DFT results

Nb3N5 (space group Cmcm, orthorhombic) / DFT (r2SCAN) / mass density: 5.63 g/cm³ / E_hull (compound itself excluded from the hull): -11 meV per atom / cohesive energy (E_coh): 6.47 eV/atom
tellurantimony (antimony telluride) / r2SCAN+rVV10 / mass density: 6.33 g/cm³ / cohesive energy (E_coh): 2.75 eV/atom; vs measured: density = 6.5 g/cm³ (rhombohedral), cohesive energy = 2.53 eV per atom (heats of formation)
Cu3Zr8N12 (space group R-3m, rhombohedral) / DFT (PBEsol) / mass density: 5.81 g/cm³ / E_hull (compound itself excluded from the hull): 140 meV per atom / electronic density of states at the Fermi level N(EF): 0.62 per eV per atom
NiMoPS2 (space group P3m1, trigonal) / DFT (r2SCAN) / mass density: 5.01 g/cm³ / E_hull (compound itself excluded from the hull): 208 meV per atom / cohesive energy (E_coh): 4.49 eV/atom / electronic density of states at the Fermi level N(EF): 0.62 per eV per atom
Sc3Al (space group P4/mmm, tetragonal) / DFT (r2SCAN) / mass density: 3.00 g/cm³ / E_hull (compound itself excluded from the hull): 70 meV per atom / cohesive energy (E_coh): 4.14 eV/atom / electronic density of states at the Fermi level N(EF): 0.60 per eV per atom
Ge2TeSe3 (space group C2) / r2SCAN+rVV10 / mass density: 4.88 g/cm³ / E_hull (compound itself excluded from the hull): 14 meV per atom / cohesive energy (E_coh): 3.35 eV/atom
Y3NbO7 (space group C2221) / DFT (r2SCAN) / mass density: 5.35 g/cm³ / E_hull (compound itself excluded from the hull): 7 meV per atom / cohesive energy (E_coh): 7.16 eV/atom
CsDyMgSe3 (space group Cmcm, orthorhombic) / DFT (r2SCAN) / mass density: 4.85 g/cm³ / E_hull (compound itself excluded from the hull): -1 meV per atom